First-principles data

Task: estimate the PBEsol ΔSCF on r2SCAN+rVV10 geometries result for a surface Ru atom (bonded to 9 Ru, and to N of the adsorbate; 1.1 Å below the adsorbate-free surface's top heavy atom) beside the adsorbed product of the step Ti(NMe2)4 → Ti(NMe2)3* + NMe2* on Ru(0001), with a quarter layer of O in hcp hollows (2×2) (coverage 0.99 per nm²) (remark: its lab check passed, but had no case like this; the product may have lower forms).
Answer: Ru 3d5/2 binding energy (referenced to the Fermi level, calibrated to one measured line) 280.00 eV and Ru 3d5/2 binding energy shift relative to the substrate peak 0.01 eV